ReH<sub>3</sub>CO<sub>3</sub> [Pmn2<sub>1</sub>, orthorhombic]
functional: r²SCAN+rVV10
lattice energy: 71.8 kJ/mol
lattice energy without the dispersion term: 37.1 kJ/mol

CI<sub>4</sub> [I-42m, tetragonal]
functional: r²SCAN+D4
lattice energy: 82.3 kJ/mol

AuGaCl<sub>4</sub> [C2/m, monoclinic]
functional: rev-vdW-DF2
lattice energy: 106.5 kJ/mol

CNCl [Pmmn]
functional: r²SCAN+D4
lattice energy: 43.7 kJ/mol
lattice energy without the dispersion term: 30.0 kJ/mol

P<sub>4</sub>O<sub>8</sub> [C2/c, monoclinic]
functional: r²SCAN+rVV10
lattice energy: 125.6 kJ/mol
lattice energy without the dispersion term: 58.3 kJ/mol

GaI3 [P21/c]
functional: r²SCAN+D4
lattice energy: 107.6 kJ/mol

C<sub>2</sub>Cl<sub>6</sub> [C2/m, monoclinic]
functional: r²SCAN+rVV10
lattice energy: 75.9 kJ/mol

O [Aea2]
functional: r²SCAN+D4
lattice energy: 21.2 kJ/mol

S<sub>18</sub>Cl<sub>2</sub> [C2, monoclinic]
functional: r²SCAN+D4
lattice energy: 187.9 kJ/mol

SbICl2 [Pnma]
functional: r²SCAN+rVV10
lattice energy: 83.3 kJ/mol

SiI<sub>3</sub> [R-3, rhombohedral]
functional: r²SCAN+D4
lattice energy: 94.7 kJ/mol

OsC<sub>2</sub>O<sub>2</sub>I<sub>3</sub> [Cm, monoclinic]
functional: r²SCAN+rVV10
lattice energy: 178.2 kJ/mol